First-principles data

monoclinic Zn2Na2Se3 (C2/c) / an independent-particle absorption spectrum (r2SCAN, shifted to HSE06's gap) / calculated optical absorption edge minus bandgap 0.12 eV
monoclinic ordered AgAlTe0.5Se1.5 (C2) / an independent-particle absorption spectrum (r2SCAN, shifted to HSE06's gap) / calculated optical absorption edge minus bandgap 0.18 eV / birefringence (λ = 589 nm) 0.067 / RI at 589 nm 2.72
tetragonal HgCu2SiS4 (I-42m) / an independent-particle absorption spectrum (r2SCAN+rVV10, shifted to HSE06's gap) / calculated optical absorption edge minus bandgap 0.03 eV / birefringence (λ = 589 nm) 0.222 / RI at 589 nm 3.01
triclinic InZn3CuS5 (P1) / an independent-particle absorption spectrum (r2SCAN+rVV10, shifted to HSE06's gap) / calculated optical absorption edge minus bandgap 0.08 eV / birefringence (λ = 589 nm) 0.037 / RI at 589 nm 2.58
tetragonal ordered Sc0.25Al0.75N (I-42m) / an independent-particle absorption spectrum (r2SCAN, shifted to HSE06's gap) / calculated optical absorption edge minus bandgap 0.69 eV / birefringence (λ = 589 nm) 0.001 / RI at 589 nm 2.22
ScTa(PO4)2(SO4) (Cc) / an independent-particle absorption spectrum (r2SCAN, shifted to HSE06's gap) / calculated optical absorption edge minus bandgap 0.28 eV / birefringence (λ = 589 nm) 0.013 / RI at 589 nm 1.70
orthorhombic ZrHf2N4 (Pnma) / an independent-particle absorption spectrum (r2SCAN, shifted to HSE06's gap) / calculated optical absorption edge minus bandgap 0.35 eV / birefringence (λ = 589 nm) 0.224 / RI at 589 nm 3.14
In2SeS (P3m1) / an independent-particle absorption spectrum (r2SCAN, shifted to HSE06's gap) / calculated optical absorption edge minus bandgap 1.04 eV / birefringence (λ = 589 nm) 0.022 / RI at 589 nm 3.52